Crystal	Functional	Remark	Log10 of the rate constant in cm³ molecule⁻¹ s⁻¹ (100 °C, high-pressure limit)	Log10 of the rate constant in cm³ molecule⁻¹ s⁻¹ (200 °C, high-pressure limit)	Log10 of the rate constant in cm³ molecule⁻¹ s⁻¹ (300 °C, high-pressure limit)	Log10 of the rate constant in cm³ molecule⁻¹ s⁻¹ (400 °C, high-pressure limit)
gas-phase oxidative addition RhCp(CO) + HF → RhHCpF(CO)	transition-state theory with Eckart tunneling on r2SCAN-D4//ωB97X-D3(BJ)	the same calculation in ωB97M-V missed its lab check on rates; may be far slower at low pressure	-10.8	-11.3	-11.6	-11.8